Simulation summary

HSE06 run on Te_Se in free-standing monolayer GaSe (remark: such sites, shapes and spins missed their lab check) finished: M_tot (spin only, q = -1) = 1 μ_B, d_min(Te–Ga) in charge state -1 = 2.63 Å, Bader charge on Te (q = -1) = -0.53 e
scalar-relativistic ωB97M-V run on an isolated pair of neutral C and Mg atoms, lowest electronic state found, head-on collision, by centre-of-mass energy (remark: not checked against measurements) finished: r_min(E = 1 eV) = 1.582 Å, r_min(E = 3 eV) = 1.468 Å, r_min(E = 10 eV) = 1.242 Å, r_min(E = 30 eV) = 0.933 Å, r_min(E = 100 eV) = 0.645 Å, r_min(E = 300 eV) = 0.4487 Å
HSE06 run on H interstitial in amorphous In-Ga-Zn-O (In:Ga:Zn = 1:2:1), N = 171 atoms, sample 2 (remark: a learned potential made the glass; not checked against measurements; the RPA puts such levels lower in energy) finished: (+1/-1) transition level below the conduction band minimum (most stable site for each charge state, hydride only for charge -1) = -0.80 eV, EC − ε(+1/-1) with each charge state at its lowest-energy site = -0.46 eV
HSE06 (relaxed in HSE06) run on molecular O₂ at an interstitial site in a-In-Zn-O (In:Zn atomic ratio 2:1), mean of void-adjacent sites (remark: a learned potential made the glass; not checked against measurements, and a related check on crystals missed) finished: effective U of the defect = 0.38 eV
ωB97M-V//ωB97X-D3(BJ) run on gas-phase oxidative addition Ir(EtCp) + CH3OH → IrH(CH3O)(EtCp) (remark: this method missed its lab check on activation energies; strong spin-orbit coupling is left out) finished: enthalpy of activation at 298 K (singlet pathway, from separated reactants) = -64.7 kJ mol⁻¹
r2SCAN ΔSCF on r2SCAN+rVV10 geometries run on Mo(110)-(2×1) with 0.5 ML of O in threefold hollow sites, surface Mo atom (bonded to O and 10 Mo, and to O and C of the adsorbate; 1.1 Å below the adsorbate-free surface's top heavy atom) beside intact adsorbed W(CO)6, areal coverage of 0.89 per square nanometer (remark: its lab check passed, but had no case like this; at best metastable, as a reacted form is lower) finished: binding energy Eb of the molybdenum 3d5/2 level with respect to the Fermi energy after calibration to one experimental line = 228.29 eV, binding energy offset of the molybdenum 3d5/2 photoemission peak from the substrate's own peak = 0.39 eV, initial-state part of BE(Mo 3d5/2) − BE(substrate Mo 3d5/2) = 0.53 eV, final-state contribution to the Mo 3d5/2 core-level shift relative to the substrate peak = -0.14 eV
transition-state theory on HSE06-D3(BJ)//r2SCAN+rVV10 run on clean Si(001)-2×1, reaction H2O(g) → OH* + H* (dissociative adsorption) at the two atoms of one dimer (bare Ge and bare Ge), 2.36 nm² cell (remark: r2SCAN+rVV10 missed its lab check on barriers; the adsorbed state is at another site) finished: common logarithm of the rate constant in s⁻¹ for the adsorbed reactant to cross the barrier at 400 °C = 4.5, common logarithm of the rate constant in s⁻¹ for the adsorbed reactant to cross the barrier at 600 °C = 6.4, common logarithm of the rate constant in s⁻¹ for the adsorbed reactant to cross the barrier at 800 °C = 7.5, common logarithm of the rate constant in s⁻¹ for the adsorbed reactant to cross the barrier at 1000 °C = 8.4
r2SCAN+rVV10 run on a shorted capacitor of polar (Pca21) Hf0.5Zr0.5O2 (001) between Mo(110) electrodes, 8 cation planes thick, ordered alloy, bcc Mo strained to fit the film, abrupt single-domain model, polarization counted from cubic fluorite, with 1/2 O removed and 1/2 F added for each outermost cation at its top interface, polarized toward the top interface, planes counted from the interface that the polarization points away from (remark: not checked against measurements) finished: Fermi-level density of states of cation layer 7 = 0.0083 per eV per cation, Fermi-level density of states of cation layer 8 = 0.20 per eV per cation
HSE06-D3(BJ)//r2SCAN+rVV10 run on a-Al₂O₃ slab with 7.2 surface OH per nm², reaction MoCl5 → MoCl4* + Cl* at a full inhibitor layer of ethanol (bound by EtOH + OH* → C2H5O* + H2O; 5.4 per nm²), less one molecule per cell,, slab cell with a surface area of 1.11 nm² (remark: not checked against measurements; from a constrained structure, not a true saddle; one patch of a glass that a learned potential made; the slab has a lower form; the true top may be higher) finished: ΔETS (vs. separated reactants) = 1.12 eV, surface reaction barrier starting from the adsorbed state = 2.08 eV, ΔETS, inhibited minus uninhibited surface, each at its best site = 3.08 eV
PBE0-D3(BJ)//ωB97X-D3(BJ) run on the gas-phase reaction Si(CH3)3(N(CH3)2) + Si(OH)2(OSiH3)2 → Si(CH3)3(OSi(OH)(OSiH3)2) + HN(CH3)2, second reactant: a molecular model of a geminal silanol; surface modeled: silica (remark: not checked against measurements) finished: enthalpy of activation at 298 K (singlet pathway, from separated reactants) = 20.3 kJ mol⁻¹
CCSD(T)//ωB97X-D3(BJ) run on dissociative attachment of a free electron to MgH(OH) (gas phase, products Mg(OH)⁻ and H) (remark: not checked against measurements) finished: minimum energy thermochemically required for the reaction at 0 K = 1.81 eV
r2SCAN+rVV10//rev-vdW-DF2 run on Zn(C₂H₅)₂Cl/Ru(0001) adsorption system (remark: the same calculation in rev-vdW-DF2 missed its lab check) finished: formation energy w.r.t. Zn(s) + CH₄(g) + HCl(g) + H₂(g) = 0.43 eV
RPBE run on ~15 Å melt-quenched TiN barrier between hcp Ru(0001) contacts, lowest total energy among 3 small samples, stack order bottom → top, close-packed rows aligned parallel (remark: the same calculation in r2SCAN missed its lab check; a learned potential made the glass) finished: rigid work of separation at the weakest rigid cut = 2.77 J/m2, relaxed W_sep, weakest rigid-cut plane = 1.58 J/m2, unrelaxed work of separation of the lower Ru/TiN interface = 3.79 J/m2, rigid work of adhesion of the TiN/top Ru interface = 3.49 J/m2
HSE06 ΔSCF on r2SCAN+rVV10 geometries run on bare monoclinic HfO2(001), surface O atom (bonded to 3 Hf; 2.5 Å below the adsorbate-free surface's top heavy atom) beside reacted H2O (split into OH (on Hf) and H (on O)), coverage 0.95 per nm² (remark: its lab check passed, but had no case like this; the surface is metastable, as it has a lower form; other products may be lower) finished: EB(O 1s) (adsorbate-free surface E_vac = 0, calibrated to one experimental line) = 535.74 eV, binding energy offset of the oxygen 1s photoemission peak from the substrate's own peak = -0.31 eV
ωB97X-D3(BJ) run on gaseous HfCl2I⁻, singlet, anion of: dichloroiodohafnium finished: Hf–Cl interatomic distance (central atom to ligand) = 2.376 Å, hafnium–iodine distance = 2.727 Å, ∠Cl–Hf–Cl = 116 °, smallest Cl–Hf–I valence angle = 121 °, largest ∠Cl–Hf–I = 123 °
r2SCAN+SOC + Boltzmann transport with a constant mean free path run on YCuSi [P6₃/mmc], relaxed using the r2SCAN functional (remark: the same calculation in r2SCAN missed its lab check; the mean Hall coefficient's sign depends on the scattering that is assumed) finished: ordinary Hall coefficient for B ∥ a and ωcτ ≪ 1 at 295 K (RH < 0 for electrons) = -7.24 ×10⁻¹⁰ m³/C, weak-field ordinary Hall constant at 295 K for a c-axis field (positive if hole-like) = -5.09 ×10⁻¹⁰ m³/C, ordinary Hall coefficient R0 in the weak-field limit at 295 K, averaged over directions (negative for electron-like carriers) = -6.52 ×10⁻¹⁰ m³/C